Calculated properties

| crystal | space group | method | formation enthalpy [eV per atom] |
|---|---|---|---|
| NaAlSe<sub>2</sub> | I4/mcm | PET-MAD-S 1.6 (machine-learned potential) | -1.22 |
| KLuTe2 | P63/mmc | BEEF-vdW | -1.33 |